Calculated properties

With SCAN, we obtain for rhombohedral F₃Ti a computed energy gap of 0.00 eV.

With B3LYP, we obtain for B1 HLi a computed energy gap of 4.75 eV.

With r2SCAN0, we obtain for CuRb₂S₄V [#70] (r2SCAN+rVV10 optimized structure) a computed energy gap of 3.21 eV.

Calculations on BaHgS₂ [#26] (r2SCAN+rVV10 optimized structure) with G0W0@r2SCAN yield a computed energy gap of 2.23 eV.